Calculated properties

According to HSE06, a Si dopant on an O site in alpha-Ga2O3 (remark: an unsure finite-size correction; the host's gap may be too narrow) has an E_CBM - E(+6/+4) of 2.25 eV. According to r2SCAN, a pair made of antisite Ga on the As sublattice and a Li interstitial in GaAs (q = -1) has a Ga Bader charge (one atom, 1.2 Å from the defect center) of -0.19 e, an average net Bader charge of 3 gallium atoms at a distance of 2.3 Å from the defect centre of 0.38 e, an average net Bader charge of 3 arsenic atoms at a distance of 3.2 Å from the defect centre of -0.80 e, a Ga Bader charge (one atom, 3.6 Å from the defect center) of 0.47 e, an average net Bader charge of 3 gallium atoms at a distance of 3.8 Å from the defect centre of 0.63 e and an As Bader charge (one atom, 4.2 Å from the defect center) of -0.67 e. According to r2SCAN, a pair made of an Al dopant on a Zr site and an Al dopant on a Zr site in monoclinic ZrO2 (space group P21/c) (q = 0) (remark: such values missed their lab check) has a mean initial-state O 1s binding energy shift of 2 atoms at 0.7 Å from the defect centre, relative to the pristine crystal of 1.74 eV, a mean initial-state O 1s binding energy shift of 2 atoms at 2.7 Å from the defect centre, relative to the pristine crystal of -0.14 eV, a mean initial-state O 1s binding energy shift of 2 atoms at 2.8 Å from the defect centre, relative to the pristine crystal of -0.23 eV, a mean initial-state O 1s binding energy shift of 2 atoms at 3.1 Å from the defect centre, relative to the pristine crystal of -0.19 eV, a mean initial-state O 1s binding energy shift of 2 atoms at 3.3 Å from the defect centre, relative to the pristine crystal of -0.29 eV and a mean initial-state O 1s binding energy shift of 2 atoms at 4.0 Å from the defect centre, relative to the pristine crystal of -0.16 eV. According to LDA on r²SCAN+rVV10 geometries, a free-standing (011) film of 8 cation layers cut from polar orthorhombic (Pca21) HfO2 (polar axis c, with 2 H2O taken up on each face per 37 Å² cell) (remark: the same calculation in r2SCAN+rVV10 missed its lab check; includes the effect of the field from its faces' net charge; the bare film is only metastable) has a total-energy change on adsorption per H2O added to the pristine slab (negative if stabilizing) of -1.996 eV. According to RPBE, O2 adsorbed on bare Cu(110) (coverage 0.93 per nm², intact) (remark: at best metastable, as a reacted form is lower in r2SCAN+rVV10) has a closest bonding distance of adsorbate O to surface Cu of 2.01 Å. At the RPBE//r²SCAN+rVV10 level, the etch step *La + *OH + HCl(g) → *La-Cl + H2O(g) (HCl turning OH into H2O) on hydroxylated hexagonal La2O3(0001), with 10.0 OH per nm² (1.20 nm² surface cell) (remark: not checked against measurements; the surface has many forms, and lower ones may exist; the surface is metastable, as it has a lower form) shows a ΔE (separated reactants → separated products) of -0.98 eV and an energy change on forming the adsorbed products from the separated reactants of -0.94 eV. According to HSE06, Se-substitutional Nb in freestanding ML 2H-MoSe2 (remark: such sites, shapes and spins missed their lab check) has a net spin magnetic moment (q = -1) of 0.0 Bohr magnetons, a d(Nb–Mo) to the nearest neighbour at q = -1 of 2.46 Å and a Nb Bader charge, charge state -1 of 0.96 e. At the HSE06+D3(BJ) level, W_Hf near the a-HfO2/monolayer WSe2 interface (5.9 Å into the amorphous HfO2 from interface 1, at a site bonded to 7 O, Fermi level at the VBM of monolayer WSe2, against bcc W and hcp Hf) (remark: one site in one model; not converged with the cell's size; a hybrid's energy for a metal is a doubtful reference; not checked against measurements) shows a formation energy (q = -1) of 8.88 eV. According to r2SCAN, an O atom (bonded to 3 In; 3.96 Å from the defect) at an O vacancy (charge +2; the missing O was bonded to 4 In; nearest metals In at 2.2 Å, In at 2.2 Å, In at 2.4 Å, In at 2.4 Å and In at 3.0 Å) in amorphous In-Zn oxide (In:Zn = 5:1) (remark: such values missed their lab check; a learned potential made the glass) has a C_Q(¹⁷O) of 5.99 MHz and a η (EFG) of 0.23. At the r²SCAN+rVV10 level, a 3-atom Sn cluster on Ag(111) (unreacted with the surface) (remark: this method missed its lab check) shows an energy of the non-flat (heaped or upright) geometry referenced to the flat-lying geometry of 1.23 eV. At the HSE06 on r²SCAN geometries level, an H atom (neighbours Zn at 1.57 Å (which has 3 O), Zn at 1.84 Å (4 O); nearest O at 2.30 and 2.60 Å) at interstitial H (charge -1; as H on metal; nearest metals Zn at 1.6 Å, Zn at 1.8 Å, Zn at 2.6 Å, Ga at 2.9 Å and Ga at 3.4 Å) in amorphous indium gallium zinc oxide with an atomic ratio of In:Ga:Zn = 1:3:6 (remark: such values missed their lab check, which had only other elements; a learned potential made the glass; usually not the lowest form at this charge; includes a lasting rearrangement of the glass) shows a C_Q(²H) of 0.057 MHz and a η (EFG) of 0.61. At the PBEsol on rescaled r²SCAN geometries level, the Cu-F pair (Cu on Ru's site and F off-centre on a vacant Ru site) in Ru (space group P63/mmc) (96-site supercell, 2.23 Å apart, on lattice sites 2.65 Å apart, sharing 2 host neighbours, F beside 2 Ru) (remark: the same calculation in r2SCAN missed its lab check on indium's pairs in Cu and Ag; may include binding to the vacancy beside F) shows a pair binding energy (positive when binding is favorable) of 0.501 eV. According to BEEF-vdW on rev-vdW-DF2 geometries, an ordered monolayer of the carboxylic acid C7HF5O2 (R-COOH → RCOO* + ½ H2, R = pentafluorophenyl) on bare Co(0001) (3.17 molecules per nm², 2 per cell) (remark: this kind of calculation missed its lab check; such changes were mostly too negative) has a ΔWF upon coating of 0.27 eV. According to DD-RSH-CAM, a Ge dopant on a P site in ordered In0.25Al0.75P (space group P-43m) (alloy with an ordered atomic arrangement) (remark: this method missed its lab check on levels) has a luminescence band width at 300 K for capture of an electron by the defect with charge 0 of 0.33 eV. According to HSE06 ΔSCF on r²SCAN geometries, an In atom (neighbours O at 2.10, 2.21, 2.23, 2.35 and 2.40 Å; H at 1.81 Å; nearest metal Zn at 2.95 Å; 1.81 Å from the defect) at an O vacancy with one H 2.2 Å away (charge -1; as H on metal; the missing O was bonded to 2 In and 1 Zn; the metals nearest to the vacant site are In at 1.6 Å, Zn at 1.7 Å, In at 2.4 Å, Ga at 3.3 Å and In at 3.5 Å) in amorphous indium gallium zinc oxide with an atomic ratio of In:Ga:Zn = 3:1:1 (remark: not checked against measurements; a learned potential made the glass; it may ionize in a larger cell; metals trap two of the electrons, and in HSE06 such forms are almost never as stable as charge +1; without the cell's charged background, about 0.2 eV higher per unit of positive charge) has an E_B(In 3d) − ⟨E_B(In 3d, defect-free film)⟩ of -0.16 eV. According to PBEsol ΔSCF on r²SCAN+rVV10 geometries, a C atom (bonded to 3 H and C; 1.8 Å above the adsorbate-free surface's top heavy atom) of intact adsorbed acetylacetone (enol) on hydroxylated α-Al2O3(0001) surface with 5.1 terminal and 5.1 bridging OH groups per nm² (areal coverage of 0.73 per square nanometer) (remark: not checked against measurements; a bond of the surface opens) has a C 1s core-level shift with respect to C bound to 3 H and one C in gas-phase acetylacetone, 1.50 Å from its non-hydrogen neighbour of 0.33 eV.